Calculated properties

Al monovacancy on I4/mmm Al4Ca(112) with Al termination, ideal bulk truncation, energetically most favorable termination by RPBE + transition-state theory with r2SCAN vibrations (remark: the same calculation in r2SCAN missed its lab check on pure metals' adatoms; a lower path may exist) → log10 of the single-defect diffusivity transverse to [-110] in cm² s⁻¹ at 300 °C -8.9, log10 surface mass diffusivity δD [cm³/s], stoichiometric crystal, across [-110], 100 °C -31.3, log10 surface mass diffusivity δD [cm³/s], stoichiometric crystal, across [-110], 300 °C -22.9, log10 surface mass diffusivity δD [cm³/s], stoichiometric crystal, across [-110], 400 °C -20.6
methylated amorphous SiO2 with 2.8 Si-CH3/nm² and 1.4 OH/nm² (model of SiOCH), reaction OH* + MeSO3H → O3SMe* + H2O (MeSO3H = methanesulfonic acid), supercell area of 1.45 nm² by r2SCAN+rVV10 (remark: not checked against measurements; one patch of a glass that a learned potential made; the slab may have a lower form) → ΔE_rxn (separated reactants → adsorbed products) -0.64 eV, reaction energy between isolated reactants and isolated products -0.25 eV, product desorption energy 0.39 eV
TS1 (aqueous Si–O cleavage by H2PO4⁻, Si(OSiH3)(OH)2-OSiH3 cluster model of SiO2), 3 further explicit waters, etchant at 1 mol/L, associative path; at this point: Si-O forms by ωB97M-V/SMD//B3LYP-D4 → WBI of the Si–O bond to the leaving group 0.64, IAO atomic charge at the Si centre 1.87 e, intrinsic atomic orbital (IAO) charge of the departing oxygen -1.00 e, Si-O WBO (bond being formed) 0.28
OH-terminated monoclinic HfO2(001) (7.6 bridging OH nm⁻²), loss peak (mostly the O-H stretch of hydrogen-bonded OH bonded to two Hf) in the infrared difference spectrum (after less before, reacting groups only, field normal to the surface, 20 cm-1 line width) of the step O-H* + SiMe3(NMe2) → O-SiMe3* + HNMe2, simulation cell of 1.1 nm² by r2SCAN+rVV10 (remark: not checked against measurements; the product may have lower forms) → lost infrared intensity, normalised to one cell and quoted for a single line of matching height 8.2 km/mol
two-step (AB) thermal ALD of Ir on single-crystal Ir(111), A = IrCl(CO)3, B = O2, doses: 10 Pa for 2 s then 100 Pa for 10 s, with 5 s purges by a mean-field microkinetic model on rev-vdW-DF2 (worse than guessing on published processes) (remark: this model missed its lab check; the model has no sink for the precursor's carbon, so any that stays limits growth; the film may be impure; by-products leave only because the model's crowding weakens their binding; near this end, growth may be false, as it's under a layer whose volatility is assumed) → low-temperature edge of the ALD window for temperatures scanned from 50 to 400 °C 200 °C
Ta2N (ditantalum nitride) (P-31m, no. 162), Au dissolved, chemical potentials bounded by the elemental phases or spontaneous vacancy formation, competing compounds not considered by optB86b-vdW on r2SCAN geometries (remark: the same calculation in r2SCAN missed its lab check) → activation energy for Ta-vacancy-mediated diffusion at equilibrium under Ta-rich conditions, referenced to the most stable site 5.98 eV, equilibrium Ea for Ta-vacancy-assisted diffusion from the ground-state site, N-rich 4.43 eV
Si dangling bond back-bonded to three Si atoms near the Al2O3/Si(001) interface, 0.9 Å into the Si from interface 1, the upper (001) face of Si against Al2O3, total charge 0, reaction: Si-H + H′2 → Si-H′ + HH′ by HSE06 + transition-state theory with a kT/h prefactor (remark: one path at one site in one model; more than one step, with one saddle converged; this method missed its lab check) → log10(kf/s⁻¹) with zero-point energy correction at 125 °C -7.2, log10(kf/s⁻¹) with zero-point energy correction at 400 °C 1.3, decadic logarithm of the ZPVE-corrected rate constant of the reverse reaction in s⁻¹ at 125 °C -7.2, decadic logarithm of the ZPVE-corrected rate constant of the reverse reaction in s⁻¹ at 400 °C 1.2
clean (111) surface of copper in comparison with amorphous SiO2 bearing 4.1 OH per square nanometer, initial uptake of dichlorobis(cyclopentadienyl)hafnium after the inhibitor butanethiol (100 Pa; a layer with a one-molecule gap in each cell wherever it stays), P_prec = 10 Pa by transition-state theory on r2SCAN+rVV10 (no better than guessing on published processes) (remark: this method missed its lab check on sticking probabilities; first steps on ideal surfaces, not a film's selectivity; one patch of a glass that a learned potential made; the limits are for a further step that takes 1 s or no time; the reference surface relaxed to a lower form; the slab has a lower form; this approach missed its lab check on selectivity; uptake on Cu(111) is rough; uptake on SiO2 may be too low) → lower limit of log10 of the uptake-rate ratio Cu(111)/SiO2 at 150 °C -31.1, lower limit of log10 of the uptake-rate ratio Cu(111)/SiO2 at 250 °C -25.5, upper bound on log10 of the uptake-rate ratio, Cu(111) to SiO2, at 150 °C -26.1, upper bound on log10 of the uptake-rate ratio, Cu(111) to SiO2, at 250 °C -20.7